a free-standing (100) film of 6 cation layers cut from polar orthorhombic (Pca21) ZrO2, polar axis c, 1×2 cell, bare, doped with 2 Nd for Zr and 1 O vacancy per 51 Å² cell, dopants in the outermost cation layer; LDA on r2SCAN+rVV10 geometries (remark: the same calculation in r2SCAN+rVV10 missed its lab check; the doped film is only metastable; the doped film is only metastable with the dopants in the middle); segregation energy from the film's middle (negative if favorable) -0.790 eV per Nd
free-standing (001) slab of polar orthorhombic (Pca21) Hf0.5Zr0.5O2 with 6 cation layers, polar axis ∥ c, Hf–Zr alternating planes, 1×2 cell, 2(OH⁻ on +P face + H⁺ on −P face), 2 Nd on Hf and 1 V_O per 53 Å² cell, dopants at the −P surface, in its outermost cation layer; LDA on r2SCAN+rVV10 geometries (remark: the same calculation in r2SCAN+rVV10 missed its lab check; the doped film is only metastable with the dopants in the middle; includes a rearrangement of a face with the dopants in the middle); segregation energy from the film's middle (negative if favorable) -0.507 eV per Nd
free-standing (100) slab of polar orthorhombic (Pca21) HfO2 with 6 cation layers, c as the polar axis, adsorbate-free 1×2 supercell of area 51 Å² containing 2 Nd_Hf and 1 V_O, dopants in the first cation layer from the surface; r2SCAN on r2SCAN+rVV10 geometries (remark: the same calculation in r2SCAN+rVV10 missed its lab check; the doped film is only metastable; includes a lasting rearrangement of the host; the doped film is only metastable with the dopants in the middle; includes a rearrangement of a face with the dopants in the middle); segregation energy from the film's middle (negative if favorable) -1.030 eV per Nd